## Ni3CrS4 [P-43m], neutral sulfur vacancy (VS), 32 atoms per supercell
DFT-LDA results
DOS within ~0.4 eV of E_F: 0.787 states/eV per atom
net spin magnetization integrated over the cell: 0.000 Bohr magnetons
largest single-site spin moment (m_max): 0.000 Bohr magnetons